r²SCAN+rVV10 with HSE06 band edges gives a film of cubic PtAl(111) on cubic BAs(111)A, fit 4 (remark: this method failed a lab check: a barrier's change between two metals on one substrate) a Schottky barrier Φ_n of 1.43 eV and a Schottky barrier Φ_p of 0.320 eV.

r²SCAN+rVV10 with HSE06 band edges gives a film of rock-salt TbAs(100) on monoclinic Pb2O3(10-1) (remark: this method failed a lab check: a barrier's change between two metals on one substrate; 4f levels left out) a Schottky barrier Φ_n of 0.712 eV and a Schottky barrier Φ_p of 1.28 eV.